cleavage of the Si–O bond by aqueous OH⁻ in the Si(OSiH₃)₃-OSiH₃ cluster model of SiO₂, 3 additional explicit H₂O, etchant at 1 mol L⁻¹, associative reaction path by ωB97M-V/C-PCM//B3LYP-D4 (remark: this method missed its lab check) -> largest free energy barrier at 25 °C measured from the reactants or any preceding minimum 53.9 kJ mol⁻¹, common logarithm of the transition-state theory (TST) rate per bond per second in 1 molar etchant at 25 °C 3.3
AlClI adsorbed on Al/Rh-terminated RhAl(110) by r2SCAN+rVV10//rev-vdW-DF2 (remark: the same calculation in rev-vdW-DF2 missed its lab check; a pose with a barely broken bond is lower; some starts fell apart, so it may be short-lived) -> formation energy w.r.t. Al(s) + HCl(g) + HI(g) + H₂(g) -4.27 eV
polar orthorhombic (Pca21) HfO2 with Mn on 3.12% of the cation sites and compensating vacancies on 1.56% of the O sites, stress-free, one quasi-random Hf31MnO63 cell, uniform polarization reversal with the polar and spacer layers swapping roles by HSE06 on r2SCAN+rVV10 geometries (remark: another path to the same state is lower) -> calculated energy band gap (at the transition state) 3.48 eV
low-density non-crystalline InGaZnO₄ (mass density 5.53 g/cm³), O atom (bonded to 3 In and 1 Zn; 3.78 Å from the defect) at an O vacancy (charge +2; the missing O was bonded to 3 In and 1 Zn; nearest metals In at 2.2 Å, In at 2.4 Å, In at 2.8 Å, In at 3.3 Å and Zn at 3.5 Å) by r²SCAN (remark: such values missed their lab check; a learned potential made the glass; includes a lasting rearrangement of the glass) -> NQCC C_Q for ¹⁷O 2.55 MHz, EFG tensor asymmetry 0.53
ZrO₂ in the tetragonal P42/nmc structure with V replacing 12.5% of the cations and N replacing 6.25% of the anions, zero pressure, one Zr₂₈V₄O₆₀N₄ SQS by HSE (remark: not checked against measurements; the tetragonal cell is distorted, and is tetragonal only on average) -> calculated energy band gap (counting any defect levels) 3.84 eV
rock salt AlN with Sc on 27.1% of the cation sites, stress-free, one quasi-random Al35Sc13N48 cell by DFT-LDA (remark: the same calculation in r2SCAN+rVV10 missed its lab check) -> ΔE vs. wurtzite (B4) 39.8 meV per formula unit
unsupported 3-cation-layer (111) slab cleaved from ferroelectric o-ZrO₂ (Pca21), polar axis [001], H₂O-covered surfaces (4 H₂O/46 Å² each) by r2SCAN+rVV10 (remark: this method missed its lab check; includes the effect of the field from its faces' net charge) -> energy of adsorption on the initially bare film, per H₂O (negative when energetically favoured) -1.266 eV
Si₂ on the mixed aluminum/cobalt-terminated CoAl (110) surface by RPBE//rev-vdW-DF2 (remark: the same calculation in rev-vdW-DF2 missed its lab check) -> E_form using SiH₄ gas and H₂ gas as references -0.83 eV
otherwise H-covered Si(001)-(2×1) with SB steps (rebonded), reaction GeCl2(g) → GeCl2* (addition to dangling bonds; the Ge atom bridges the two sites) at the two atoms of the upper terrace's last dimer (bare Si and bare Si), surface supercell of 4.73 nm² by HSE06-D3(BJ)//r2SCAN+rVV10 with a ωB97M-V cluster correction (remark: not checked against measurements; one of the step's bonds has already formed) -> ΔE_ads before reaction (negative if bound) -1.37 eV
CH₂NCH₂ on the mixed hafnium/nitrogen-terminated HfN (100) surface by rev-vdW-DF2 (remark: the program warned about an electronic state) -> nearest-neighbour C_ads–Hf_surf distance 2.44 Å, nearest-neighbour N_ads–Hf_surf distance 2.35 Å, largest C-H bond length inside the adsorbate 1.10 Å, largest C-N bond length inside the adsorbate 1.43 Å
elementary step c-(CH₂CHCHCHCHCH)* → C₆H₆* + H* over Ru(101̄5) by rev-vdW-DF2 (remark: this method missed its lab check) -> Ea from the adsorbed reactant 0.32 eV
Y adatom on a free-standing graphene monolayer with one missing C atom by r2SCAN+rVV10 (remark: this method missed its lab check) -> depth of the deepest binding site below the free-atom energy (positive if bound) 6.32 eV, transition-state energy relative to the isolated atom, for passage through the sheet -0.96 eV, most favourable site energy per Y atom relative to bulk Y -1.98 eV, transition-state energy for passing through the sheet, relative to bulk Y 3.37 eV, energy at the most stable site relative to an adatom on the pristine sheet -4.57 eV, energy at the top of the pass-through path measured from the adatom state on the pristine monolayer 0.79 eV
gas-phase dissociation NiCl2(cod) → NiCl2 + cod, cod: 1,5-cyclooctadiene by PBE0-D3(BJ)//ωB97X-D3(BJ) (remark: not checked against measurements) -> bond dissociation energy at 0 K 1.26 eV
acac transfer from adsorbed Al(acac)Cl₂ to the Al/Ir-terminated IrAl(110) surface to leave adsorbed AlCl₂, acac: acetylacetonate by RPBE//rev-vdW-DF2 (remark: this method puts whole depositions too far uphill) -> reaction energy at infinite separation of the adsorbed species 0.14 eV
rutile SnO₂ (P4₂/mnm, #136), magnesium at the tin position (Mg(Sn)), charge 0, spin 1, about C2v symmetry, nucleus: Sn with 6 O at 2.05 to 2.08 Å, 4.82 Å from the atom with the most spin, mean of 4 alike by DD-PBE0 on HSE06 geometries (remark: the isotropic part lacks core polarization) -> isotropic ¹¹⁹Sn hyperfine coupling constant A_iso 6.69 MHz, ¹¹⁹Sn dipolar hyperfine coupling T (A∥ = a_iso + 2T) -0.38 MHz
gas-phase dissociative electron attachment e⁻ + GaMe(OMe) → GaMe + OCH3⁻ by r2SCAN-D4//ωB97X-D3(BJ) (remark: not checked against measurements) -> reaction threshold energy from thermochemistry at 0 K 0.97 eV
α-PbO2-type TiO2 with 2 Er for Ti and 1 O vacancy in 16 formula units, lowest arrangement found, stress-free by GGA-PBEsol (remark: the same calculation in r2SCAN+rVV10 missed its lab check; the rutile cell can't hold a distortion that may lower it; the α-PbO2-type cell is partly reconstructed; these methods wrongly put other TiO2 phases below rutile; the α-PbO2-type cell's phonons weren't tested) -> relative phase energy E − E(rutile) -34.1 meV per formula unit
amorphous SiO₂ with 4.1×10¹⁴ OH/cm², reaction OH* + PhCOOH → C7H5O2* + H2O (PhCOOH = benzoic acid), cell footprint 1.45 nm², gas pressure set to 10 Pa by transition-state theory on rev-vdW-DF2//r2SCAN+rVV10 (remark: this method missed its lab check on sticking probabilities; an unconfirmed saddle; one patch of a glass that a learned potential made; the slab has a lower form; with estimated vibrations) -> Arrhenius parameter Ea for the rate constant from the adsorbed state at 250 °C 1.20 eV, log10 of the rate constant from the adsorbed state in s⁻¹ at 250 °C 2.9, log10 of the back-reaction rate constant in s⁻¹ at 250 °C 6.8, base-10 logarithm of the reactive sticking coefficient, 250 °C -4.2
perovskite SrTiO₃:Zr (1 Zr_Ti per 4 f.u.), (001) epitaxial film at a biaxial misfit strain of 0%, P1 phase, pseudocubic axes chosen so that a ≤ b by DFT-LDA (remark: the same calculation in r2SCAN+rVV10 missed its lab check; for one orientation of the dopants; the cell is polar, so this may be a frozen ferroelectric's response; its symmetry isn't settled; r2SCAN+rVV10 missed a lab check of how strain shifts anatase's soft mode; omits the quantum motion that keeps real SrTiO3 non-polar) -> soft-mode frequency (E ∥ a) 92 cm^-1, soft phonon frequency for polarization along b 25 cm^-1, frequency of the soft mode polarized along c 56 cm^-1, soft-mode fraction of the ionic dielectric constant along a 0.12, fraction of the b-axis ionic permittivity due to the soft mode 0.18, soft-mode dielectric strength normalised to the sum over all polar phonons (E ∥ c) 0.11
Ta in place of Ti at the head-to-tail 90° domain wall on (101) in tetragonal PbTiO3, charge +1, defect at (0.5, 0.5, 0.5) of the non-polar parent's cell, one defect per 89 Å² of wall by r2SCAN on r2SCAN+rVV10 geometries (remark: not checked against measurements; a lower bound) -> domain-wall motion barrier without the defect, for the same wall area 0.047 eV
amorphous HfO₂ with 6.7×10¹⁴ OH/cm², reaction O-H* + Hf(NMe2)4 → O-Hf(NMe2)3* + HNMe2 (Hf(NMe2)4 = tetrakis(dimethylamido)hafnium) at a full inhibitor layer of CF3COOH (bound by CF3COOH + OH* → C2O2F3* + H2O; 4.2 per nm²), less one molecule per cell,, cell footprint 1.19 nm², gas pressure set to 10 Pa by transition-state theory on ωB97M-V//r2SCAN+rVV10 (remark: not checked against measurements; from a constrained structure, not a true saddle; one patch of a glass that a learned potential made; with estimated vibrations) -> Arrhenius parameter Ea for the rate constant from the adsorbed state at 250 °C 0.45 eV, log10 of the rate constant from the adsorbed state in s⁻¹ at 250 °C 5.6, log10 of the back-reaction rate constant in s⁻¹ at 250 °C 9.3, base-10 logarithm of the reactive sticking coefficient, 250 °C -4.8
atomic O adsorbed on Al-terminated Al3Ti(110) by optB88-vdW//rev-vdW-DF2 (remark: the same calculation in rev-vdW-DF2 missed its lab check) -> E_form using H₂O gas and H₂ gas as references -2.03 eV
gaseous Ir(OAc)2, name: bis(acetato)iridium by ωB97M-V without VV10//ωB97X-D3(BJ) (remark: not checked against measurements) -> static electronic polarizability (αxx + αyy + αzz)/3 14.6 Å3
Hf₂Si₂O₅N₂ (amorphous), reaction Hf-N + H2O → Hf-OH + H-N of one molecule with one Hf-N bond, at one Hf–N bond taken as typical, 2.12 Å long and at 99° and 135° to the leaving atom's other bonds, attacked Hf coordinated to 3 O and 2 N, leaving N to 1 Si and 2 Hf by r2SCAN+rVV10 (remark: barely checked against measurements; a learned potential made the glass; probably about 0.2 eV too low, to judge by coupled cluster on molecules; the search is unsure in glasses with a metal; the attacked bond doesn't fully break) -> E(TS) − E(free molecule) − E(empty glass) 0.63 eV, barrier height from the molecule's lowest-energy configuration adjacent to the bond 0.43 eV